Calculated properties

r2SCAN+rVV10 predicts that Cl4Cs2F2Np (space group C2/m) has a formation energy of -2.79 eV/atom.
r2SCAN gives CSiTi2 MAX phase a formation energy of -0.86 eV/atom.
r2SCAN+rVV10 predicts that rock-salt EuSe (space group Fm-3m) has a formation energy of -2.35 eV/atom. In experiments on it, the formation enthalpy is -450.4 kJ/mol (298.15 K, derived from mean atomisation enthalpy, Knudsen effusion mass spectrometry).
r2SCAN gives K3Y2AcO6 (space group C2/m) a formation energy of -2.90 eV/atom.
r2SCAN gives F6MgRb4 (space group R-3c) a formation energy of -3.16 eV/atom.
r2SCAN predicts that KGaSiO4 (space group P31c) has a formation energy of -2.56 eV/atom.
r2SCAN predicts that B2BiHO5 (space group P31) has a formation energy of -2.00 eV/atom.
r2SCAN+rVV10 predicts that KPS2Se (space group Immm) has a formation energy of -0.73 eV/atom.
r2SCAN gives Tm5Ir2 (space group C2/c) a formation energy of -0.80 eV/atom.
r2SCAN predicts that ordered Zr0.5Ti0.5Fe (space group Fm-3m) has a formation energy of -0.08 eV/atom.
r2SCAN gives In3IrSc8 (space group P63mc) a formation energy of -0.59 eV/atom.
r2SCAN+U gives CdNpO6Ti (space group P-31c) a formation energy of -2.67 eV/atom.